First-principles data

[RPBE on r2SCAN geometries] silicon (111) capped with CH₃, one group per top silicon atom, one impact of a neutral 50 eV Ar atom, 0° incidence (along the normal), aimed 0.1 Å from the top Si atom, passing an H 2.3 Å above the top at 0.96 Å and another H 2.3 Å above the top at 0.99 Å, slab temperature 0 K (remark: not checked against measurements; a longer run might end differently; one trajectory, not a mean): residual energy change of the relaxed slab with the Ar and everything it emitted, at rest, versus the pristine slab and the isolated projectile = 11.63 eV
[RPBE on r2SCAN geometries] amorphous SiO₂ bearing F, in a rearranged configuration, one impact of a neutral 15 eV Ar atom, incident along the normal, aimed at a point 0.1 Å from the highest atom, which is F, on a line that passes 0.10 Å from F 0.8 Å above the top and 1.02 Å from Si 0.4 Å below the top, slab at 0 K (remark: not checked against measurements; a longer run might end differently; one trajectory, not a mean; a learned potential made the glass): residual energy change of the relaxed slab with the Ar and everything it emitted, at rest, versus the pristine slab and the isolated projectile = 3.36 eV
[DFT-r2SCAN] pristine (1̄11) facet of m-HfO₂, one impact of a neutral 25 eV F atom, incidence along the surface normal, lateral distance 0.80 Å to the O atom 1.2 Å below the top and 1.59 Å to the Hf atom 1.2 Å below the top, slab temperature 0 K (remark: not checked against measurements; one trajectory, not a mean): residual energy change of the relaxed slab with the F and everything it emitted, at rest, versus the pristine slab and the isolated projectile = -1.43 eV